{"compound": "Zr3CuAu2Ga3Sn3", "space_group": "P-1", "system": "-2% biaxial strain in the (010) plane", "method": "r2SCAN", "wavenumber of the lowest-lying optical phonon at the Brillouin zone centre (negative if imaginary) [cm⁻¹]": 37.39}
{"compound": "tetragonal ordered In0.4Al0.6N", "space_group": "#119", "system": "on the lattice of In2Ga3N5", "method": "HSE06", "wavenumber of the lowest-lying optical phonon at the Brillouin zone centre (negative if imaginary) [cm⁻¹]": 96.77}
{"compound": "cubic ZnCu7", "space_group": "#225", "method": "GFN1-xTB (tight binding)", "wavenumber of the lowest-lying optical phonon at the Brillouin zone centre (negative if imaginary) [cm⁻¹]": 38.69}
{"compound": "orthorhombic ordered Zn0.5Cd0.5At2", "space_group": "#17", "system": "+5.4% shear strain between [010] and [001]", "method": "PBEsol", "wavenumber of the lowest-lying optical phonon at the Brillouin zone centre (negative if imaginary) [cm⁻¹]": 16.21}
{"compound": "trigonal CdAsP", "space_group": "#156", "method": "r2SCAN", "wavenumber of the lowest-lying optical phonon at the Brillouin zone centre (negative if imaginary) [cm⁻¹]": 89.23}
{"compound": "In4Al3N6As", "space_group": "R3m", "method": "PET-OMAD-S (machine-learned potential)", "wavenumber of the lowest-lying optical phonon at the Brillouin zone centre (negative if imaginary) [cm⁻¹]": 36.52}
{"compound": "damiaoite (PtIn2)", "method": "rVV10", "wavenumber of the lowest-lying optical phonon at the Brillouin zone centre (negative if imaginary) [cm⁻¹]": 122.7}
{"compound": "cubic ZrMnCoGe", "space_group": "#216", "system": "-1.5% biaxial strain in the (001) plane", "method": "HSE06", "wavenumber of the lowest-lying optical phonon at the Brillouin zone centre (negative if imaginary) [cm⁻¹]": 199.1}
{"compound": "As2SSe2", "space_group": "R-3m", "system": "-1.5% biaxial strain in the (0001) plane", "method": "CHGNet 0.3.0+D3(BJ) (machine-learned potential)", "wavenumber of the lowest-lying optical phonon at the Brillouin zone centre (negative if imaginary) [cm⁻¹]": -82.91}
{"compound": "stannite-type Cu2CdSiTe4", "system": "+0.5% biaxial strain in the (001) plane", "method": "PBEsol", "wavenumber of the lowest-lying optical phonon at the Brillouin zone centre (negative if imaginary) [cm⁻¹]": 41.68}
{"compound": "Zr2Pt3In2", "space_group": "R-3m", "method": "PBEsol", "wavenumber of the lowest-lying optical phonon at the Brillouin zone centre (negative if imaginary) [cm⁻¹]": 41.31}
{"compound": "rhombohedral Sn2Si7C", "space_group": "#160", "system": "-0.75% biaxial strain in the (0001) plane", "method": "MACE-MPA-0 (machine-learned potential)", "wavenumber of the lowest-lying optical phonon at the Brillouin zone centre (negative if imaginary) [cm⁻¹]": 45.58}